Computed values

* 4H-silicon carbide (space group P6$_3$mc), complex formed by vanadium on the Si site and the C vacancy, 4H polytype, charge 0, spin 1/2, on the hexagonal site of C and the hexagonal site of Si, about Cs symmetry, nucleus: Si with 4 C at 1.87 to 1.89 Å, 5.17 Å from the atom with the most spin, mean of 2 alike: DD-PBE0 on HSE06 geometries (remark: the isotropic part lacks core polarization) Fermi-contact hyperfine coupling a for silicon-29 13.5 MHz, axial spin-dipolar term b of the ²⁹Si A-tensor (A∥ = a$_{iso}$ + 2b) 1.06 MHz